{"formula": "ordered Sn3.5Ge2.5Pb", "sg": "Cm", "xc": "DFT-PBEsol", "electronic density of states near the Fermi level (within about 0.4 eV) [states/eV per atom]": 0.125}
{"formula": "Sn2ZrS3Te3", "sg": "P3m1", "xc": "mBEEF", "remark": "doubtful: it includes the strain energy of another functional's geometry", "E_f [eV/atom]": -0.57}